Calculations on tetragonal Al1 Ga1 Sr1 Te4 in #125 with PET-OMat-S+D3(BJ) (machine-learned potential) yield a shear modulus (Hill average) of 16.83 GPa, a Young's modulus (Hill average) of 41.91 GPa, an elastic constant C11 of 40.36 GPa, an elastic constant C12 of 20.20 GPa, an elastic constant C13 of 15.52 GPa and an elastic constant C33 of 67.42 GPa. With DFT-PBEsol, we obtain for rhombohedral As1 Li1 Sn1 in #166 a shear modulus (Hill average) of 28.41 GPa, a Young's modulus (Hill average) of 70.02 GPa, an elastic constant C11 of 88.09 GPa, an elastic constant C12 of 32.70 GPa, an elastic constant C13 of 24.58 GPa and an elastic constant C33 of 60.89 GPa. With PET-OMat-S (machine-learned potential), we obtain for rhombohedral Cu3 S2 Sn2 in #166 a shear modulus (Hill average) of 17.23 GPa, a Young's modulus (Hill average) of 45.38 GPa, an elastic constant C11 of 58.79 GPa, an elastic constant C12 of 25.70 GPa, an elastic constant C13 of 30.15 GPa and an elastic constant C33 of 90.61 GPa. Calculations on tetragonal Cu1 Ru1 Sn1 Ti1 in #119 with PET-OMAD-S (machine-learned potential) yield a shear modulus (Hill average) of 37.94 GPa, a Young's modulus (Hill average) of 105.8 GPa, an elastic constant C11 of 206.9 GPa, an elastic constant C12 of 133.9 GPa, an elastic constant C13 of 159.5 GPa and an elastic constant C33 of 194.4 GPa. With DFT-PBEsol, we obtain for tetragonal Mg1 Sc2 Si2 in #127 a shear modulus (Hill average) of 66.20 GPa, a Young's modulus (Hill average) of 159.8 GPa, an elastic constant C11 of 167.5 GPa, an elastic constant C12 of 46.57 GPa, an elastic constant C13 of 67.53 GPa and an elastic constant C33 of 122.1 GPa. With DFT-PBEsol, we obtain for rhombohedral Cl6 Lu1 Rb3 in #148 a shear modulus (Hill average) of 5.16 GPa, a Young's modulus (Hill average) of 13.87 GPa, an elastic constant C11 of 27.37 GPa, an elastic constant C12 of 14.77 GPa, an elastic constant C13 of 9.30 GPa and an elastic constant C33 of 17.60 GPa. With MEAM (force field), we obtain for tetragonal Cr1 Ni5 in #123 a shear modulus (Hill average) of 82.08 GPa, a Young's modulus (Hill average) of 214.5 GPa, an elastic constant C11 of 324.4 GPa, an elastic constant C12 of 79.64 GPa, an elastic constant C13 of 152.8 GPa and an elastic constant C33 of 246.1 GPa. Calculations on cubic Ir7 Rh1 in #225 with GFN1-xTB (tight binding) yield a shear modulus (Hill average) of 107.7 GPa, a Young's modulus (Hill average) of 276.2 GPa, an elastic constant C11 of 346.9 GPa, an elastic constant C12 of 142.9 GPa, an elastic constant C44 of 111.7 GPa and a Poisson's ratio (Hill average) of 0.282. With PET-OMat-S (machine-learned potential), we obtain for ZrRu3Si2 in P6/mmm a shear modulus (Hill average) of 90.57 GPa, a Young's modulus (Hill average) of 236.2 GPa, an elastic constant C11 of 294.3 GPa, an elastic constant C12 of 127.4 GPa, an elastic constant C13 of 158.9 GPa and an elastic constant C33 of 341.5 GPa. Calculations on La4C4SO3 in Cm with MACE-MPA-0+D3(BJ) (machine-learned potential) yield a shear modulus (Hill average) of 18.78 GPa, a Young's modulus (Hill average) of 52.03 GPa, a highest zone-centre vibration of the computed cell of 1807 cm⁻¹, a Poisson's ratio (Hill average) of 0.385, a longitudinal speed of sound in a polycrystal of 4.488 km/s and a transverse speed of sound in a polycrystal of 1.940 km/s. With MACE-MPA-0 (machine-learned potential), we obtain for trigonal N6 Nb2 W1 Zr3 in #156 a shear modulus (Hill average) of 139.3 GPa, a Young's modulus (Hill average) of 356.9 GPa, an elastic constant C11 of 461.8 GPa, an elastic constant C12 of 159.1 GPa, an elastic constant C13 of 184.1 GPa and an elastic constant C33 of 467.2 GPa. Calculations on In3GaTe4 in R3m with rVV10 yield a shear modulus (Hill average) of 12.73 GPa, a Young's modulus (Hill average) of 32.55 GPa, an elastic constant C11 of 51.89 GPa, an elastic constant C12 of 16.84 GPa, an elastic constant C13 of 13.53 GPa and an elastic constant C33 of 34.00 GPa. Calculations on tetragonal Ag1 O4 V1 Zn1 in #82 with DFT (LDA) yield a shear modulus (Hill average) of 14.57 GPa, a Young's modulus (Hill average) of 40.95 GPa, an elastic constant C11 of 85.73 GPa, an elastic constant C12 of 56.26 GPa and an elastic constant C13 of 69.16 GPa. Calculations on tetragonal As1 Li2 Se4 Tl1 in #121 with MACE-MPA-0 (machine-learned potential) yield a shear modulus (Hill average) of 7.13 GPa, a Young's modulus (Hill average) of 18.53 GPa, an elastic constant C11 of 33.02 GPa, an elastic constant C12 of 16.48 GPa, an elastic constant C13 of 11.00 GPa and an elastic constant C33 of 13.88 GPa. With CHGNet 0.3.0 (machine-learned potential), we obtain for tetragonal Fe2 Na2 O1 S2 in #139 a shear modulus (Hill average) of 9.89 GPa, a Young's modulus (Hill average) of 27.86 GPa, an elastic constant C11 of 78.57 GPa, an elastic constant C12 of 72.45 GPa, an elastic constant C13 of 31.08 GPa and an elastic constant C33 of 56.21 GPa. With DFT-PBEsol, we obtain for Fe2BiSbO8 in Immm (remark: not the ground state; doubtful) a shear modulus (Hill average) of 70.75 GPa, a Young's modulus (Hill average) of 183.9 GPa, a highest zone-centre vibration of the computed cell of 651.4 cm⁻¹, a Poisson's ratio (Hill average) of 0.299, a longitudinal speed of sound in a polycrystal of 5.919 km/s and a transverse speed of sound in a polycrystal of 3.166 km/s.